Computed values

We ran DFT (r2SCAN) on the titanium niobium nitride Ti4NbN2 in R-3m, no. 166 and found that its mean Bader effective charge Q_B of Ti is 1.14 e, its mean Bader effective charge Q_B of Nb is -0.73 e and its mean Bader effective charge Q_B of N is -1.92 e.
When TiCuKTeSe2 in Cmcm, no. 63 is calculated with r2SCAN+rVV10, the mean Bader effective charge Q_B of K is 0.81 e, the mean Bader effective charge Q_B of Cu is 0.25 e, the mean Bader effective charge Q_B of Ti is 1.65 e, the mean Bader effective charge Q_B of Te is -0.70 e and the mean Bader effective charge Q_B of Se is -1.00 e.
When Ta14NbV in Cmmm is calculated with DFT (r2SCAN), the mean Bader effective charge Q_B of Ta is -0.03 e, the mean Bader effective charge Q_B of Nb is 0.05 e and the mean Bader effective charge Q_B of V is 0.38 e.
When Cr2CoNi in Pmmm is calculated with DFT (r2SCAN), the mean Bader effective charge Q_B of Cr is 0.56 e, the mean Bader effective charge Q_B of Co is -0.53 e and the mean Bader effective charge Q_B of Ni is -0.60 e.